Computed values

DFT (r2SCAN) predicts that Co2Ge7U3 (space group Cmmm, No. 65) has a nearest neighbours (Co–Ge) of 2.31 Å and a nearest neighbours (U–Ge) of 2.93 Å.

DFT (r2SCAN) gives H8PaSr2 (space group Immm, No. 71) a net moment of 0.09 μB/atom.